DFT results

Formula, Space group, Theory, Remark, ΔE_mix vs. C2/m AuAg₂In₄ and C2/m AuCu₂In₄ [meV/atom]
Au₂Cu₃AgIn₈, P1, r²SCAN+D3(BJ)-ATM, doubtful: it includes the strain energy of another functional's geometry, 9.166